We ran LAK on tetragonal CuGe2 [I4/mcm] (Fmmm symmetry prior to relaxation) and found that its calculated band gap E_g is 0.0 eV.
We ran rVV10 on rhombohedral YSnPBr [R3m] and found that its calculated band gap E_g is 0.0 eV.
When trigonal Mg2SSe [P3m1] is calculated with MS2, the calculated band gap E_g is 3.4 eV.
We ran DFT (PBE) on cubic NaSbF6 [Fm-3m] (+0.8% uniaxial deformation along [110]) and found that its calculated band gap E_g is 5.0 eV.
We ran DFT (PBEsol) on ScAl3B2N6 [P3m1] (at 8 GPa) and found that its calculated band gap E_g is 2.4 eV.
When triclinic LaB2O4Cl [P-1] (8 GPa) is calculated with DFT (PBEsol), the calculated band gap E_g is 5.0 eV.
When cubic MgO [Fm-3m] is calculated with rSCAN, the calculated band gap E_g is 5.7 eV. When it is measured, the band gap is 7.8 eV (rock-salt, approximate).
When monoclinic Mg4TeSeS2 [Cm] is calculated with MS2, the calculated band gap E_g is 2.6 eV.
We ran DFT (PBEsol) on trigonal HfZr3Mo2N6 [P-3m1] (+1% (11-20) biaxial strain, out-of-plane dimension fixed) and found that its calculated band gap E_g is 0.0 eV.
When alpha-LiAlO2 (+0.8% uniaxial deformation along [1-100]) is calculated with RPBE, the calculated band gap E_g is 6.1 eV.
We ran DFT-LDA on monoclinic SnGe2SiO8 [C2/m] (+1.5% biaxial strain parallel to (001)) and found that its calculated band gap E_g is 1.9 eV.
When NbSiC2 [P63mc] is calculated with DFT (PBE), the calculated band gap E_g is 0.0 eV.
When InB2P3 [R3] is calculated with HSE06@PBE, the calculated band gap E_g is 1.2 eV.
When monoclinic KSbSe2 [P2/c] is calculated with HSE06@PBE (remark: doubtful: this method may have relaxed the cell to another structure than the given one), the calculated band gap E_g is 1.8 eV.
When monoclinic ZnCd2WN4 [Pc] (-0.75% biaxial strain parallel to (001)) is calculated with PBE0@PBE, the calculated band gap E_g is 3.3 eV.
When hexagonal CuTe [P63/mmc] is calculated with MS2, the calculated band gap E_g is 0.0 eV.